Calculated properties

removal of one hydrogen atom from an isolated SnH₃(CF₃) molecule to leave SnH₂(CF₃) | PBE0-D3(BJ)//ωB97X-D3(BJ) (remark: not checked against measurements) | 0 K bond dissociation energy 3.11 eV